Computed values

Formula; Space group; Case; Method; Result
Y2AgGa; P4/mmm, #123; in the unit cell of Y2CuGa; v2-sregTM; "density of states within about 0.2 eV of the Fermi level 0.664 states/eV per atom; mean Fermi velocity 3.529 10⁵ m/s"
VP4; C2/c, #15; -0.8% (100) biaxial strain; HSE; "density of states within about 0.2 eV of the Fermi level 0.298 states/eV per atom; energy relative to the unstrained cell 1.535 meV/atom; mean in-plane stress, positive in tension -2.093 GPa"
Ba2Al4Si3Ge; P-4m2, #115; -; revTPSS; density of states within about 0.2 eV of the Fermi level 0.351 states/eV per atom
ScMoSnN; P63mc, #186; -; GGA-PBEsol; "density of states within about 0.2 eV of the Fermi level 0.312 states/eV per atom; shear modulus (Hill average) 79.58 GPa; Young's modulus (Hill average) 203.0 GPa; elastic constant C11 242.8 GPa; elastic constant C12 101.6 GPa; elastic constant C13 100.6 GPa"
BaLaPd2P2; P-3m1; at 6 GPa; r2SCAN+SOC; density of states within about 0.2 eV of the Fermi level 0.245 states/eV per atom
MgYPdCu; F-43m, #216; -; GGA-PBEsol; "density of states within about 0.2 eV of the Fermi level 0.618 states/eV per atom; mean Fermi velocity 5.912 10⁵ m/s; shear modulus (Hill average) 22.94 GPa; Young's modulus (Hill average) 63.25 GPa; elastic constant C11 119.3 GPa; elastic constant C12 70.69 GPa"
CuPt2Si; C2/m, #12; -; r2SCAN-L; density of states within about 0.2 eV of the Fermi level 0.276 states/eV per atom
Ta8Hg; I4/mmm, #139; -; r²SCAN; density of states within about 0.2 eV of the Fermi level 0.752 states/eV per atom
Sc2Au3In2; R-3m, #166; -; N12; density of states within about 0.2 eV of the Fermi level 0.576 states/eV per atom
ZrNbAs2; P-6m2, #187; -; r2SCAN+rVV10; density of states within about 0.2 eV of the Fermi level 0.509 states/eV per atom
Pt2AgAu5; I4/mmm, #139; -; LDA; density of states within about 0.2 eV of the Fermi level 0.440 states/eV per atom
Ti2MnVPt4; Cmmm, #65; -; MS-B86bl; "density of states within about 0.2 eV of the Fermi level 0.682 states/eV per atom; spin polarisation near the Fermi level -19.25 %; largest spin moment on one atom 3.782 μB"